LC-ωPBE predicts that Sb4O2S2TeSe in P-1 (P-1 order with 100% unlike pairs) (remark: doubtful: it includes the strain energy of another functional's geometry) has a relative energy vs. Cm ordering of 1.016 meV per atom.
BEEF-vdW gives HfZr3Si8 in Cm (Imm2 ordered phase) (remark: doubtful: it includes the strain energy of another functional's geometry) a relative energy vs. Cm ordering of -0.040 meV per atom.
TM predicts that LiCu2TaSeS3 in Ima2 (remark: doubtful: it includes the strain energy of another functional's geometry) has a relative energy vs. Cm ordering of 1.258 meV per atom.
M06-SX gives BeZnSe2 in Pm (remark: doubtful: it includes the strain energy of another functional's geometry) a relative energy vs. Cm ordering of 10.17 meV per atom.
r2SCAN predicts that Cu2CdSnSeTe3 in P1 has a relative energy vs. Cm ordering of 2.185 meV per atom.
PBEsol gives MgAgInSe2S in P1 (ordered, space group P1, 56% unlike pairs) a relative energy vs. Cm ordering of -14.41 meV per atom.
r²SCAN-L gives Pd2Au5AgHg in P-1 (P-1 order with 100% unlike pairs) (remark: doubtful: it includes the strain energy of another functional's geometry) a relative energy vs. Cm ordering of -0.004 meV per atom.
TM predicts that Al2Ga2N2PAs in Pm (remark: doubtful: it includes the strain energy of another functional's geometry) has a relative energy vs. Cm ordering of -0.604 meV per atom.
HSE06 gives Sn2GeTeSe3 in P1 (P1 order with 42% unlike pairs) (remark: doubtful: it includes the strain energy of another functional's geometry) a relative energy vs. Cm ordering of -5.481 meV per atom.
HSE06 gives Sn3Ge3SeS3Te2 in P1 (P1 order with 38% unlike pairs) (remark: doubtful: it includes the strain energy of another functional's geometry) a relative energy vs. Cm ordering of 0.992 meV per atom.
HSE06 gives Ag2CdGeS3Te in Pm a relative energy vs. Cm ordering of 1.237 meV per atom.
TPSS predicts that Sn2S3Se in P-1 (remark: doubtful: it includes the strain energy of another functional's geometry) has a relative energy vs. Cm ordering of -2.340 meV per atom.
HSE06 gives K2CdGeSe3S in Cmm2 a relative energy vs. Cm ordering of 0.491 meV per atom.
r²SCAN+SOC predicts that NbMoWPt2Si6 in P1 (ordered, space group P1, 0% unlike pairs) (remark: doubtful: it includes the strain energy of another functional's geometry) has a relative energy vs. Cm ordering of -2.021 meV per atom.
HSE12 gives Sc2AlNbO7 in C2/m (C2/m order with 0% unlike pairs) (remark: doubtful: it includes the strain energy of another functional's geometry) a relative energy vs. Cm ordering of 91.01 meV per atom.
LDA predicts that Ag2HgSnS3Se in Pc (remark: doubtful: it includes the strain energy of another functional's geometry) has a relative energy vs. Cm ordering of 65.75 meV per atom.